With r2SCAN+rVV10, we obtain for the band of the Hf-N stretch of N bonded to two C and Hf (mixed with the rock of CH3 bonded to N; 2 modes per cell) at the reacting site after the step N-H* + Hf(NMe2)4 → N-Hf(NMe2)3* + HNMe2 on NH₂/H-terminated AlN(101̄0) (one NH₂ on each surface Al, one H on each surface N) (A_cell = 0.9 nm²) (remark: noisy force constants; the product may have lower forms) a Cartesian force constant between the bond's two atoms (along the bond) of 15.5 eV/Å² and a share of the named motion in the band of 33 %.
With r²SCAN, we obtain for an As vacancy with added F near the interface of Al2O3 on As-terminated In0.5Ga0.5As(001) (1.1 Å into the In0.5Ga0.5As from interface 1, the upper As-terminated (001) face of In0.5Ga0.5As against Al2O3) (remark: one site in one model; not checked against measurements) a binding energy (positive if bound) relative to a free F atom (charge +2 before and after) of 6.19 eV, a binding energy (positive if bound) relative to a free F atom (charge +1 before and after) of 5.34 eV, a binding energy (positive if bound) relative to a free F atom (charge 0 before and after) of 5.88 eV, a binding energy (positive if bound) relative to a free F atom (Fermi level at the VBM of In0.5Ga0.5As) of 5.80 eV, a binding energy (positive if bound) relative to a free F atom (Fermi level at mid-gap of In0.5Ga0.5As) of 5.70 eV and a binding energy (positive if bound) relative to a free F atom (Fermi level at the CBM of In0.5Ga0.5As) of 5.60 eV.
With r2SCAN on HSE06 geometries, we obtain for V_La-F_O in hexagonal La₂O₃ in P3̄m1, #164 (charge -3, spin 1/2, on the O site with 4 La at a mean 2.39 Å, about Cs symmetry, nucleus: La with 7 O at 2.32 to 2.72 Å, 6.75 Å from the atom with the most spin) a net spin on the atom (in its Voronoi cell) of 0.006 electrons.
With harmonic transition-state theory on RPBE//rev-vdW-DF2, we obtain for the Ni(CH₂CHCH₂)₂* → Ni(CH₂CHCH₂)(CH₂CHCH)* + H* elementary reaction on Si-terminated NiSi₂ ((111) facet) with an H precoverage of 7.8 per nm² (lateral cell area: 1.15 nm²) (remark: the layer rearranges into a higher form than its reference, and a lower one may exist; the barrier may be too high, as the path starts above the reactants' lowest state; may be too fast, as any rise to the separated fragments isn't counted) a log10 of the forward rate constant in s⁻¹ (200 °C) of -5.0, a log10 of the forward rate constant in s⁻¹ (300 °C) of -1.9 and a log10 of the forward rate constant in s⁻¹ (400 °C) of 0.3.
With LAK on r2SCAN geometries, we obtain for an O atom (bonded to 1 In and 3 Zn; 1.71 Å from the defect) at interstitial H (charge +1; as a hydroxyl; nearest metals Zn at 2.4 Å, Zn at 2.4 Å, Zn at 2.5 Å, In at 2.7 Å and Zn at 2.7 Å) in In-Zn-O in the amorphous phase (In:Zn at. ratio 1:5) (remark: such values missed their lab check; a learned potential made the glass) a quadrupole coupling C_Q of ¹⁷O of -2.56 MHz.
With LAK on r2SCAN geometries, we obtain for an O atom (bonded to 1 Ga and 2 Zn; 3.69 Å from the defect) at interstitial H (charge -1; as a hydroxyl; nearest metals Zn at 2.4 Å, Zn at 2.5 Å, Zn at 2.5 Å, Zn at 2.6 Å and Ga at 2.8 Å) in Ga-Zn-O in the amorphous phase (Ga:Zn at. ratio 1:5) (remark: such values missed their lab check; a learned potential made the glass; metals trap two of the electrons, and in HSE06 such forms are almost never as stable as charge +1; includes a lasting rearrangement of the glass) a quadrupole coupling C_Q of ¹⁷O of 4.57 MHz.
With LAK ΔSCF on r2SCAN geometries, we obtain for a Ga atom (with a share of the trapped electrons; neighbours O at 1.84, 1.97 and 1.98 Å; nearest metal Zn at 2.65 Å; 1.62 Å from the defect) at an O vacancy (charge 0; the missing O was bonded to 1 Ga and 3 Zn; nearest metals Zn at 1.6 Å, Ga at 1.6 Å, Zn at 1.8 Å, Ga at 3.0 Å and Zn at 3.0 Å) in Ga-Zn-O in the amorphous phase (Ga:Zn at. ratio 1:1) (remark: not checked against measurements; a learned potential made the glass) a core-level Ga 2p binding-energy shift (relative to its element's mean in the defect-free film) of -0.18 eV.
Calculations on the aqueous cleavage of the Ge-Ge bond of GeH-Ge at a corner of a ten-atom cage cut from germanium and capped with H, as on a (111) face (a cluster model of germanium) by F⁻ (3 additional explicit water molecules, 1 M etchant, direct pathway without adduct formation) with ωB97M-V/C-PCM//B3LYP-D4 (remark: this method missed its lab check; the change with temperature is unreliable; ωB97M-V's barriers for Ge and SiGe are far above those from measured etch rates) yield a log10 of the Eyring rate per bond in s⁻¹ (80 °C, 1 mol/L of etchant) of -10.8.
Calculations on the reaction NH3* + F* → NH2* + HF* on Ru(0001) precovered with 13.8 O per nm² (lateral cell area: 1.02 nm²) with r2SCAN+rVV10//rev-vdW-DF2 (remark: not checked against measurements; the layer rearranges into a higher form than its reference, and a lower one may exist) yield a reaction energy (each species adsorbed separately) of -0.15 eV.
Calculations on gaseous LaCl2(NEtMe) (name: dichloro(ethylmethylamido)lanthanum) with G0W0@ωB97X-D3(BJ)//ωB97X-D3(BJ) (remark: not checked against measurements) yield a binding energy of occupied level 19 (counted from the highest, with levels of like energy grouped) of 25.8 eV, a binding energy of occupied level 20 (counted from the highest, with levels of like energy grouped) of 26.4 eV, a binding energy of occupied level 21 (counted from the highest, with levels of like energy grouped) of 26.7 eV and a binding energy of occupied level 22 (counted from the highest, with levels of like energy grouped) of 27.9 eV.
With r2SCAN+rVV10, we obtain for the ligand transfer F* + GeCl4 → Cl* + GeFCl3, which hands Cl to a top La atom (originally bonded to 9 F) on LaF₃(0001) surface (A = 1.33 nm² per surface cell) (remark: other bonds change too) a length of the new Cl-La bond in the product of 2.92 Å.
Calculations on the reaction AlI3* + CuCl* → AlClI3* + Cu* on Al/Cu-terminated η2-CuAl(001) (axes b < c < a) with RPBE//rev-vdW-DF2 (remark: this method puts whole depositions too far uphill) yield a reaction energy (each species adsorbed separately) of 0.48 eV.
With LAK on r2SCAN geometries, we obtain for Mn-doped GaN (P63mc, 2.78% of Ga sites substituted, 1.2×10²¹ cm⁻³) (neutral impurities periodically arranged on sites of 3m symmetry, undoped crystal's r2SCAN cell dimensions, no spin-orbit interaction) (remark: not checked against measurements) a theoretical mean energy of the majority-spin Mn d level in the gap (above the valence band edge) of 1.07 eV, a theoretical bottom of the majority-spin Mn d level in the gap (above the valence band edge) of 0.85 eV, a theoretical top of the majority-spin Mn d level in the gap (above the valence band edge) of 1.34 eV, a filling of the majority-spin Mn d level in the gap of 67 % and a share on Mn of the majority-spin Mn d level in the gap of 54 %.
With rev-vdW-DF2//r2SCAN+rVV10, we obtain for the ligand transfer Cl* + HBr → Br* + HCl, which hands Br to a top Ni atom (originally bonded to 5 Cl) on NiCl2(10-14) (1.44 nm² cell) (remark: not checked against measurements; includes a rearrangement after desorption) a desorption energy of the gaseous product of -0.79 eV.
Calculations on substitutional Hf on the Si site near the Si(001) surface covered with HfO₂ (2.7 Å into the Si from interface 2, the lower (001) face of Si against HfO2, at a site bonded to 4 Si) with HISS (remark: one site in one model; one charge is only metastable; not converged with the cell's size) yield a transition level above valence band of Si (0/-1) of 1.64 eV.
Calculations on Rh replacing W at a ⟨100⟩ dislocation of edge character in W in Im3̄m, #229 (⟨100⟩(011) slip system, dislocation line along ⟨011⟩, one defect every 8.9 Å along the dislocation) with RPBE on PBEsol geometries (remark: the same calculation in r2SCAN missed its lab check) yield a binding energy to the dislocation (positive if they attract) of 1.78 eV.
Calculations on the gas-phase abstraction Rh(C2H4)2(acac) + F → Rh(CH3C(O)CHC(CH2)O)(C2H4)2 + HF (acac: acetylacetonate) with PBE0-D3(BJ)//ωB97X-D3(BJ) (remark: the same calculation in ωB97M-V missed its lab check on activation energies) yield an activation enthalpy at 298 K (from separated reactants, doublet path) of -116.6 kJ/mol.
Calculations on the Bᵢ defect in Mo₂C in Pbcn, #60 (energetically preferred site, B with 6 Mo and 2 C neighbors, B₂H₆ as the B source, H₂ released) with PBEsol on rescaled r2SCAN geometries (remark: not checked against measurements) yield a solution energy (without zero-point energy) of 0.72 eV and a solution energy (with zero-point energy from r2SCAN) of 0.41 eV.
With optB88-vdW//rev-vdW-DF2, we obtain for Al(CH3CH(CH2)CH3)2(Cp)* → Al(CH3CH(CH2)CH3)2* + (Cp)* on the Al/Rh-terminated RhAl(110) surface (remark: the same calculation in rev-vdW-DF2 missed its lab check; an adsorbate's ring lies on the surface, and has nearly left its metal; no saddle was found on the path) an energy of the proposed path's top above the adsorbed reactant of 0.00 eV.
With HSE06 on r2SCAN geometries, we obtain for a Ga atom (bonded to 5 O at 1.85 to 2.08 Å) in In-Ga-O in the amorphous phase (In:Ga at. ratio 1:2) (quenched structure 4, no defects) (remark: such values missed their lab check; a learned potential made the glass) a quadrupole coupling C_Q of ⁷¹Ga of -11.9 MHz.
Calculations on S/Nb(110) (single adatom) with r2SCAN+rVV10 (remark: this method missed its lab check on barriers) yield a hopping diffusion barrier in the easiest direction of 0.622 eV.
With RPA+rSE@PBEsol//r2SCAN+rVV10, we obtain for adsorbed MoOCl₄ on unpassivated Ge(100) with a p(2×2) buckled-dimer reconstruction (intact molecule, surface coverage 0.78 nm^-2) (remark: not checked against measurements; at best metastable, as a reacted form is lower in r2SCAN+rVV10) an adsorption energy (negative if bound) of -2.64 eV.
With LAK on r2SCAN geometries, we obtain for a Zn atom (bonded to 4 O; 2.89 Å from the defect) at an O vacancy (charge 0; the missing O was bonded to 2 In and 1 Zn; nearest metals In at 1.6 Å, Zn at 1.6 Å, In at 2.1 Å, Zn at 2.9 Å and Zn at 3.2 Å) in In-Zn-O in the amorphous phase (In:Zn at. ratio 1:2) (remark: such values missed their lab check; a learned potential made the glass) a quadrupole coupling C_Q of ⁶⁷Zn of -19.8 MHz.
With rev-vdW-DF2, we obtain for Al/Ru-terminated RuAl(110) with adsorbed AlCl₃ a zero-point energy change on adsorption of 0.01 eV, a net Bader charge on the adsorbate of -0.16 e, a work function change on adsorption (one adsorbate per 1.01 nm²) of 0.35 eV and a highest harmonic wavenumber of the adsorbate of 455 cm-1.
With PBEsol, we obtain for Hf₀.₅Zr₀.₅O₂ with the antipolar Pbca structure (in-plane cell vectors of the polar phase's (011) plane scaled by +3% biaxial strain, own orientation of lowest energy, one special quasi-random Hf₁₆Zr₁₆O₆₄ cell) (remark: not checked against measurements) an energy relative to the polar Pca21 film of 4.9 meV per formula unit.
Calculations on an F atom (bonded to Cl, and to Hf of the surface) of intact adsorbed ClF3 on fluorinated monoclinic HfO₂(001) surface with 7.6 bridging F atoms per nm² (coverage = 0.95/nm2) with HSE06 ΔSCF on r2SCAN+rVV10 geometries (remark: not checked against measurements; one of several forms of this termination; the surface is metastable, as it has a lower form; at best metastable, as a reacted form is lower; less sure, as electrons probably drifted into a level that the hole pulls down) yield a core-level F 1s binding-energy shift (relative to F bonded to Cl in gaseous ClF3, 1.71 Å from its heavy neighbour) of -0.66 eV.
Calculations on Zr on Cd's site in zinc-blende CdTe in F-43m (net spin 0 μB at charge +2 and 1 μB at charge +1) with HSE06 (remark: such values missed their lab check) yield an emission width at 0 K (electron capture at charge +2) of 0.14 eV and an emission width at 0 K (hole capture at charge +1) of 0.14 eV.
With PBEsol at r2SCAN's lattice, we obtain for Hᵢ-V_B in cubic BAs (charge 0, C3v symmetry, local vibrational mode: the highest of 2, mainly a stretch of As-H) a harmonic wavenumber (64-site cell, one k-point) of 1945 cm-1.
Calculations on the nonpolar Pbcn phase of Hf₀.₅Zr₀.₅O₂ with 6.25% cation-site Al and 3.12% anion-site Cl substitution (zero stress, one Hf₁₅Zr₁₅Al₂O₆₂Cl₂ special quasirandom structure (SQS)) with HSE06 on r2SCAN+rVV10 geometries (remark: not checked against measurements) yield a highest filled level relative to the polar Pca21 phase's (aligned at the anions) of -0.31 eV and a lowest empty level relative to the polar Pca21 phase's (aligned at the anions) of 0.13 eV.
Calculations on the surface reaction SiH₂I₂_ad → SiH₂I_ad + I_ad on Si-terminated TaSi₂(101̄2) in the presence of 9.2 coadsorbed Cl per nm² (lateral cell area: 1.53 nm²) with RPBE//rev-vdW-DF2 (remark: the surface itself rearranges; the layer rearranges into a higher form than its reference, and a lower one may exist; the layer has a lower arrangement that the search missed; the barrier may be too high, as the path starts above the reactants' lowest state; counts from the reactant's rearranged layer; the top may be too high, as its layer is in a higher form than the reactant's; may include a further rebuilding of the surface; the layer is metastable; DFT didn't follow the whole path) yield a reverse activation barrier from the separately adsorbed products of 1.38 eV.
Calculations on the first transition state in the aqueous cleavage of the Si-As bond of SiH2(OH)-AsH2 (a cluster model of arsenic-doped silicon) by NH2O⁻ (3 further explicit waters, etchant at 1 mol/L, associative path; at this point: Si-O forms) with ωB97M-V/SMD//B3LYP-D4 yield a Si-As Wiberg bond order (bond to the leaving group) of 0.92, an intrinsic atomic orbital charge on the central Si of 0.98 e, an intrinsic atomic orbital charge on the leaving As of -0.14 e and a Si-O Wiberg bond order (forming bond) of 0.16.
Calculations on N_O defect near the interface between amorphous Al₂O₃ and the amorphous InGaZn₄O₇ beneath it (1.0 Å from interface 1 in a-InGaZn₄O₇, coordinated by 1 Al, 2 Ga and 1 Zn) with TASK (remark: one site in one model; one charge is only metastable; includes a wider rearrangement of the stack; not converged with the cell's size; the same calculation in HSE06 missed its lab check) yield a transition level above valence band of amorphous InGaZn4O7 (+4/+3) of -1.08 eV.